compound	case	functional	remark	⁶⁷Zn quadrupolar coupling constant C_Q [MHz]	electric-field-gradient (EFG) asymmetry η
reduced-density amorphous InGaZnO4 (ρ = 5.24 g cm⁻³)	Zn atom (bonded to 5 O; to 4 O without the defect; 2.69 Å from the defect) at interstitial H (charge -1; as a hydroxyl; nearest metals Zn at 2.5 Å, In at 2.7 Å, Zn at 2.7 Å, Ga at 3.0 Å and Zn at 3.2 Å)	r2SCAN meta-GGA	such values missed their lab check; a learned potential made the glass; metals trap two of the electrons, and in HSE06 such forms are almost never as stable as charge +1; includes a lasting rearrangement of the glass	-20.1	0.47